First-principles data

- Si<sub>0.5</sub>Ge<sub>0.5</sub>(100)-(2×1):Cl (one Cl per dimer atom), etch step (*Si)GeCl3 + *Si-Cl → *Si-*Si + GeCl4(g), where the two that stay were already bonded before the step (GeCl4 leaving, with a neighbour's Cl; once the site has reacted with 2 HCl), at the Ge that starts bonded to Cl at 2.15, Cl at 2.15, Cl at 2.15 and Si at 2.43 Å, whose 2.43 Å bond breaks, 1.22 nm² cell: transition-state theory on r²SCAN+rVV10 (remark: this method missed its lab check on barriers; includes the strain of a crowded layer; one random arrangement of the alloy) log₁₀[k(25 °C)/s⁻¹] for the barrier-crossing step -17.3, log₁₀[k(250 °C)/s⁻¹] for the barrier-crossing step -3.9, log₁₀[k(600 °C)/s⁻¹] for the barrier-crossing step 3.3
- α-cristobalite SiO2(101) with 4.9 single silanols per nm², reaction Al-O-H* + Sn(NMe2)4 → Al-O-Sn(NMe2)3* + HNMe2 (next cycle's ligand exchange; following O-H* + AlMe3 → O-AlMe2* + CH4 and then O-AlMe2* + H2O → O-AlMe(OH)* + CH4 and then O-AlMe(OH)* + H2O → O-Al(OH)2* + CH4; the grafted Al is bonded to one O and one OH of the surface), 1.63 nm² cell: transition-state theory on r²SCAN+rVV10 (remark: this method missed its lab check on barriers; a barrierless path may exist; a lower path may exist; the products lie above the transition state; the starting surface has a lower form) base-10 log of the elementary-step rate constant, in s⁻¹, from the adsorbed initial state at 100 °C 11.4, base-10 log of the elementary-step rate constant, in s⁻¹, from the adsorbed initial state at 200 °C 11.7, base-10 log of the elementary-step rate constant, in s⁻¹, from the adsorbed initial state at 300 °C 11.9, base-10 log of the elementary-step rate constant, in s⁻¹, from the adsorbed initial state at 400 °C 12.0
- amorphous Si<sub>3</sub>N<sub>4</sub> with 4.3 × 10¹⁴ F/cm² and 4.3 × 10¹⁴ NH/cm², etch step (*N)3SiF + HF(g) + HF(g) → (*N)2SiF2 + *NH + HF(g) (HF breaking the Si-N back bond, with a second HF as the proton's relay), at the Si that starts bonded to F at 1.58, N at 1.73, N at 1.77 and N at 1.80 Å, whose 1.80 Å bond breaks, 1.16 nm² cell: transition-state theory on RPBE//r²SCAN+rVV10 (remark: r2SCAN+rVV10 missed its lab check on barriers; a lower path may exist; its edge-sharing tetrahedra may be unusually reactive; one patch of a glass that a learned potential made; one site of one small amorphous model; the surface is metastable, as it has a lower form) log base 10 of the per-second reaction rate constant of the adsorbed species at 25 °C -17.7, log base 10 of the per-second reaction rate constant of the adsorbed species at 250 °C -5.3, log base 10 of the per-second reaction rate constant of the adsorbed species at 600 °C 1.3
- otherwise clean Ge(001)-(2×1) surface, reaction CH(CH3)2* → H* + C3H6(g) (β-hydride elimination; the group's β H atom goes to a surface Ge atom that is two bonds from its site) at the two atoms of one dimer (Ge-CH(CH3)2 and Ge-H), 2.56 nm² cell: transition-state theory on RPBE//r²SCAN+rVV10 (remark: not checked against measurements) base-10 logarithm of the barrier-crossing rate constant in s⁻¹ at 300 °C -0.9, base-10 logarithm of the barrier-crossing rate constant in s⁻¹ at 400 °C 1.3, base-10 logarithm of the barrier-crossing rate constant in s⁻¹ at 500 °C 2.9